Calculated properties

## adsorbate-free Co (0001) facet, surface Co atom (bonded to 9 Co, and to B of the adsorbate; level with the adsorbate-free surface's top heavy atom) beside the adsorbed product of the step BH3 → BH2* + H*, 1.19 nm⁻² coverage
PBEsol ΔSCF on r²SCAN+rVV10 geometries results
remark: its lab check passed, but had no case like this; its calibration, in a metal, may not carry over; the product may have lower forms; about the mean of a spin-split line
core-level Co 2p3/2 binding energy (from the Fermi level, calibrated to one measured line): 778.24 eV